r2SCAN meta-GGA predicts that HfNb3O8 [R-3m] (-1% biaxial strain in the (0001) plane) has a lattice constant a of 3.550 Å, a lattice constant c of 34.11 Å, a density of 7.830 g/cm³ and a mean distance to the nearest neighbour of 2.141 Å.
r2SCAN meta-GGA predicts that monoclinic Sn2Ge5Se3Te4 [Cm, no. 8] (ε_biax = +3% in the (100) plane) has an energy relative to the unstrained cell of 11.94 meV/atom and a mean in-plane stress, positive in tension of 2.131 GPa.
evGW@r²SCAN predicts that monoclinic Mg2Cd2Zn3S7 [Cm, no. 8] has a computed band gap of 3.81 eV.
AM05 predicts that monoclinic SnGeSi4 [Cm, no. 8] has a volume of 22.8 Å³/atom.